Simulation summary

- aqueous cleavage of the Ge-Cl bond of Ge(OH)3-Cl by H2O2 (keeping its O-O bond), 3 further explicit waters, etchant at 1 mol/L, associative path: B3LYP-D4/C-PCM (remark: this method missed its lab check) increase in Gibbs energy at 25 °C across the pair of points setting the barrier in ωB97M-V 45.6 kJ mol⁻¹
- aqueous-phase OH⁻-induced scission of the silicon–oxygen bond in SiF3-OPO(OH)2 (a cluster representing phosphorus-doped silica glass), 3 further explicit waters, etchant at 1 mol/L, associative path: B3LYP-D4/C-PCM (remark: this method missed its lab check) increase in Gibbs energy at 25 °C across the pair of points setting the barrier in ωB97M-V 28.8 kJ mol⁻¹
- the aqueous cleavage of the Si-O bond of SiF3-OSiH3 (a cluster model of SiO2) by F⁻ with NH4⁺, 3 further explicit waters, etchant at 1 mol/L, its parts already together, associative path: B3LYP-D4/C-PCM (remark: this method missed its lab check) increase in Gibbs energy at 25 °C across the pair of points setting the barrier in ωB97M-V 31.3 kJ mol⁻¹
- the aqueous cleavage of the Si-N bond of Si(NH2)F2-NH2 (a cluster model of silicon nitride) by OH⁻, 3 further explicit waters, etchant at 1 mol/L, associative path: B3LYP-D4/C-PCM (remark: this method missed its lab check; ωB97M-V's Si-N barriers are far below those from measured etch rates) increase in Gibbs energy at 25 °C across the pair of points setting the barrier in ωB97M-V 42.8 kJ mol⁻¹
- attack of aqueous HF on Si(GeH3)(SiH3)2–H (molecular model of SiGe) with Si–H bond rupture, 3 further explicit waters, etchant at 1 mol/L, associative path: B3LYP-D4/C-PCM (remark: this method missed its lab check) increase in Gibbs energy at 25 °C across the pair of points setting the barrier in ωB97M-V 104.1 kJ mol⁻¹
- cleavage of the Si–Ge bond by aqueous HF2⁻ in the Si(GeH3)(OH)2-GeH3 cluster model of SiGe, no further explicit waters, etchant at 1 mol/L, associative path: B3LYP-D4/C-PCM (remark: this method missed its lab check; with so few waters the separated reactants lie too high, so the etchant seems too reactive; ωB97M-V's barriers for Ge and SiGe are far above those from measured etch rates) increase in Gibbs energy at 25 °C across the pair of points setting the barrier in ωB97M-V 47.7 kJ mol⁻¹
- HF attack on a Si(OSiH3)(OH)F-OSiH3 cluster representing SiO2 with Si–O bond rupture in aqueous medium, 3 further explicit waters, etchant at 1 mol/L, associative path: B3LYP-D4/C-PCM (remark: this method missed its lab check) increase in Gibbs energy at 25 °C across the pair of points setting the barrier in ωB97M-V 50.8 kJ mol⁻¹
- aqueous cleavage of the Sb-O bond of Sb(OH)2-OSb(OH)2 (a cluster model of the native oxide of a III-V compound of Sb) by HF, 3 further explicit waters, etchant at 1 mol/L, associative path: B3LYP-D4/C-PCM (remark: this method missed its lab check) increase in Gibbs energy at 25 °C across the pair of points setting the barrier in ωB97M-V 41.8 kJ mol⁻¹
- NH3-promoted aqueous-phase hydrolysis of the Ti-O linkage in the Ti(OH)3-OTi(OH)3 cluster representing TiO2, 3 further explicit waters, etchant at 1 mol/L, hydrolysis: B3LYP-D4/C-PCM (remark: this method missed its lab check; the metal has fewer neighbors than in many solids, so may react far more easily than its film; the metal may hold too few waters; ωB97M-V's barriers on metals are below measured ones; forms with a further bridge, which can be much lower, were left out) increase in Gibbs energy at 25 °C across the pair of points setting the barrier in ωB97M-V 49.1 kJ mol⁻¹
- aqueous oxidation of the Si-Si bond of SiH3-SiH3 (a cluster model of silicon) by H2O2 with H3O⁺, 3 further explicit waters, etchant at 1 mol/L, its parts already together, one-step oxidation: B3LYP-D4/C-PCM (remark: this method missed its lab check) increase in Gibbs energy at 25 °C across the pair of points setting the barrier in ωB97M-V 118.3 kJ mol⁻¹
- reaction Sn(CH3)(OH)2-OSn(OH)2CH3 + HF (aqueous Sn–O cleavage, tin-oxo resist cluster model), 3 further explicit waters, etchant at 1 mol/L, a path on which the metal first binds the new group: B3LYP-D4/C-PCM (remark: this method missed its lab check; the metal has fewer neighbors than in many solids, so may react far more easily than its film; the metal may hold too few waters; ωB97M-V's barriers on metals are below measured ones; forms with a further bridge, which can be much lower, were left out) increase in Gibbs energy at 25 °C across the pair of points setting the barrier in ωB97M-V 35.4 kJ mol⁻¹
- aqueous cleavage of the Si-H bond of Si(OH)-H on an edge of a ten-atom cage cut from silicon and capped with H, as on a (100) face (a cluster model of silicon) by HF2⁻, 3 further explicit waters, etchant at 1 mol/L, associative path: B3LYP-D4/C-PCM (remark: this method missed its lab check) increase in Gibbs energy at 25 °C across the pair of points setting the barrier in ωB97M-V 93.5 kJ mol⁻¹
- Si(OH)-NH + H3PO4 reaction (aq, Si–N cleavage, corner site of the Si4(NH)6 cage model of silicon nitride, other corners bearing H), 3 further explicit waters, etchant at 1 mol/L, associative path: B3LYP-D4/C-PCM (remark: this method missed its lab check; ωB97M-V's Si-N barriers are far below those from measured etch rates) increase in Gibbs energy at 25 °C across the pair of points setting the barrier in ωB97M-V 27.2 kJ mol⁻¹
- HCl attack on a Ga(OH)2(H2O)-NHGa(OH)2(H2O) cluster representing GaN with Ga–N bond rupture in aqueous medium, 3 further explicit waters, etchant at 1 mol/L, its parts already together, a path on which the metal first binds the new group: B3LYP-D4/C-PCM (remark: this method missed its lab check; the metal has fewer neighbors than in many solids, so may react far more easily than its film; the metal may hold too few waters; ωB97M-V's barriers on metals are below measured ones; forms with a further bridge, which can be much lower, were left out) increase in Gibbs energy at 25 °C across the pair of points setting the barrier in ωB97M-V 65.7 kJ mol⁻¹
- hydrolytic Si–N scission by the acid H3O⁺(aq) in a Si(OH)3-NH2 cluster representing silicon nitride, no further explicit waters, etchant at 1 mol/L, associative path: B3LYP-D4/C-PCM (remark: this method missed its lab check; with so few waters the separated reactants lie too high, so the etchant seems too reactive; ωB97M-V's Si-N barriers are far below those from measured etch rates) increase in Gibbs energy at 25 °C across the pair of points setting the barrier in ωB97M-V 83.0 kJ mol⁻¹
- the aqueous oxidation of the In-As bond of InCl2(H2O)-AsH2 (a cluster model of InAs) by H2O2, 3 further explicit waters, etchant at 1 mol/L, multistep oxidation: B3LYP-D4/C-PCM (remark: this method missed its lab check; B3LYP-D4 and ωB97M-V disagree, so the saddle may be misplaced; the metal has fewer neighbors than in many solids, so may react far more easily than its film; the metal may hold too few waters; ωB97M-V's barriers on metals are below measured ones) increase in Gibbs energy at 25 °C across the pair of points setting the barrier in ωB97M-V 78.2 kJ mol⁻¹
- cleavage of the Si–N bond by aqueous OH⁻ in the Si(NH2)3-NHBH2 cluster model of SiBN, 3 further explicit waters, etchant at 1 mol/L, associative path: B3LYP-D4/C-PCM (remark: this method missed its lab check; ωB97M-V's Si-N barriers are far below those from measured etch rates) increase in Gibbs energy at 25 °C across the pair of points setting the barrier in ωB97M-V 77.1 kJ mol⁻¹
- aqueous cleavage of the Si-O bond of Si(OSiH3)2(CH3)-OSiH3 (a cluster model of a low-k organosilicate) by NH2OH (by its O), 3 further explicit waters, etchant at 1 mol/L, associative path: B3LYP-D4/C-PCM (remark: this method missed its lab check) increase in Gibbs energy at 25 °C across the pair of points setting the barrier in ωB97M-V 99.5 kJ mol⁻¹
- acidic hydrolysis of the Si-Si bond of Si(OH)3-SiH3 (Si cluster model) by H3O⁺(aq), 3 further explicit waters, etchant at 1 mol/L, associative path: B3LYP-D4/C-PCM (remark: this method missed its lab check; probably too high, as the hydronium must stay beside the bond) increase in Gibbs energy at 25 °C across the pair of points setting the barrier in ωB97M-V 152.1 kJ mol⁻¹
- the aqueous cleavage of the In-N bond of In(OH)2(H2O)-NH2 (a cluster model of InN) by HBr, 3 further explicit waters, etchant at 1 mol/L, its parts already together, a path on which the metal first binds the new group: B3LYP-D4/C-PCM (remark: this method missed its lab check; the metal has fewer neighbors than in many solids, so may react far more easily than its film; the metal may hold too few waters; ωB97M-V's barriers on metals are below measured ones) increase in Gibbs energy at 25 °C across the pair of points setting the barrier in ωB97M-V 47.0 kJ mol⁻¹
- the aqueous oxidation of the Ga-N bond of GaCl2(H2O)-NH2 (a cluster model of GaN) by H2O2, 3 further explicit waters, etchant at 1 mol/L, multistep oxidation: B3LYP-D4/C-PCM (remark: this method missed its lab check; the metal has fewer neighbors than in many solids, so may react far more easily than its film; the metal may hold too few waters; ωB97M-V's barriers on metals are below measured ones) increase in Gibbs energy at 25 °C across the pair of points setting the barrier in ωB97M-V 147.2 kJ mol⁻¹
- aqueous cleavage of the Si-Br bond of Si(SiH3)3-Br (a cluster model of silicon after a halogen's etch) by water (helped by F⁻), 3 further explicit waters, etchant at 1 mol/L, associative path: B3LYP-D4/C-PCM (remark: this method missed its lab check; rough, as its top isn't a saddle) increase in Gibbs energy at 25 °C across the pair of points setting the barrier in ωB97M-V 36.6 kJ mol⁻¹
- the aqueous cleavage of the Si-O bond of SiF3-OSiH3 (a cluster model of SiO2) by HCl, 3 further explicit waters, etchant at 1 mol/L, its parts already together, associative path: B3LYP-D4/C-PCM (remark: this method missed its lab check) increase in Gibbs energy at 25 °C across the pair of points setting the barrier in ωB97M-V 86.0 kJ mol⁻¹
- Si–Si scission by HF2⁻(aq) at Si(OH)-Si in the Si(100) cluster model (dimer backbond, H-terminated Si9 cage), 3 further explicit waters, etchant at 1 mol/L, associative path: B3LYP-D4/C-PCM (remark: this method missed its lab check) increase in Gibbs energy at 25 °C across the pair of points setting the barrier in ωB97M-V 64.2 kJ mol⁻¹
- the aqueous oxidation of the Si-Si bond of SiH-Si across the dimer of a nine-atom cage cut from Si(100) and capped with H (a cluster model of silicon) by HO2⁻, 3 further explicit waters, etchant at 1 mol/L, multistep oxidation: B3LYP-D4/C-PCM (remark: this method missed its lab check) increase in Gibbs energy at 25 °C across the pair of points setting the barrier in ωB97M-V 55.1 kJ mol⁻¹
- rupture of the Ge–H bond in Ge(GeH3)2F-H (a cluster representing germanium) on reaction with HF2⁻ in aqueous medium, 3 further explicit waters, etchant at 1 mol/L, associative path: B3LYP-D4/C-PCM (remark: this method missed its lab check; ωB97M-V's barriers for Ge and SiGe are far above those from measured etch rates) increase in Gibbs energy at 25 °C across the pair of points setting the barrier in ωB97M-V 125.0 kJ mol⁻¹
- Si–Ge bond breaking mediated by two HF in the SiGe model compound Si(GeH3)(OH)2-GeH3 in water, 3 further explicit waters, etchant at 1 mol/L, its parts already together, associative path: B3LYP-D4/C-PCM (remark: this method missed its lab check; ωB97M-V's barriers for Ge and SiGe are far above those from measured etch rates) increase in Gibbs energy at 25 °C across the pair of points setting the barrier in ωB97M-V 76.1 kJ mol⁻¹
- aqueous Si-O bond rupture in the Si(NH2)(OH)2-OSiH3 cluster model of Si oxynitride with OH⁻ as the etching species, 3 further explicit waters, etchant at 1 mol/L, associative path: B3LYP-D4/C-PCM (remark: this method missed its lab check) increase in Gibbs energy at 25 °C across the pair of points setting the barrier in ωB97M-V 55.7 kJ mol⁻¹
- the aqueous cleavage of the Ge-O bond of Ge(OH)3-OGe(OH)3 (a cluster model of GeO2) by acetic acid, 3 further explicit waters, etchant at 1 mol/L, associative path: B3LYP-D4/C-PCM (remark: this method missed its lab check) increase in Gibbs energy at 25 °C across the pair of points setting the barrier in ωB97M-V 23.7 kJ mol⁻¹
- the aqueous cleavage of the In-O bond of In(OH)2(H2O)-OSn(OH)3 (a cluster model of an oxide of In, Ga, Zn or Sn, such as IGZO or ITO) by acid hydrolysis with H3O⁺, 3 further explicit waters, etchant at 1 mol/L, hydrolysis: B3LYP-D4/C-PCM (remark: this method missed its lab check; the metal has fewer neighbors than in many solids, so may react far more easily than its film; the metal may hold too few waters; ωB97M-V's barriers on metals are below measured ones; forms with a further bridge, which can be much lower, were left out) increase in Gibbs energy at 25 °C across the pair of points setting the barrier in ωB97M-V 48.0 kJ mol⁻¹
- aqueous cleavage of the Si-Ge bond of Si(OSiH3)(GeH3)2-GeH3 (a cluster model of SiGe under its native oxide) by HF, 3 further explicit waters, etchant at 1 mol/L, associative path: B3LYP-D4/C-PCM (remark: this method missed its lab check; ωB97M-V's barriers for Ge and SiGe are far above those from measured etch rates) increase in Gibbs energy at 25 °C across the pair of points setting the barrier in ωB97M-V 100.8 kJ mol⁻¹
- hydrolytic cleavage by H3O⁺(aq) of the Si–O bond in Si(NH2)3-OSiH3 (a molecular model of SiO_xN_y), 3 further explicit waters, etchant at 1 mol/L, associative path: B3LYP-D4/C-PCM (remark: this method missed its lab check; probably overstates the barrier, as another protonated group would leave first) increase in Gibbs energy at 25 °C across the pair of points setting the barrier in ωB97M-V 101.9 kJ mol⁻¹